When AlGaIn3As2Sb3 in Cm is calculated with DFT (PBEsol), the longitudinal speed of sound in a polycrystal is 3.997 km/s, the transverse speed of sound in a polycrystal is 2.209 km/s and the elastic Debye temperature is 237.2 K.
We ran DFT (PBEsol) on Ag3NaCl3Br in P4/mmm and found that its longitudinal speed of sound in a polycrystal is 3.428 km/s, its transverse speed of sound in a polycrystal is 1.450 km/s and its elastic Debye temperature is 176.2 K.
We ran DFT (PBEsol) on ZnRuCa in Imma and found that its longitudinal speed of sound in a polycrystal is 5.039 km/s, its transverse speed of sound in a polycrystal is 2.677 km/s and its elastic Debye temperature is 342.7 K.
We ran DFT (PBEsol) on Si3GeC4 in P-43m and found that its longitudinal speed of sound in a polycrystal is 10.62 km/s, its transverse speed of sound in a polycrystal is 6.666 km/s and its elastic Debye temperature is 991.2 K.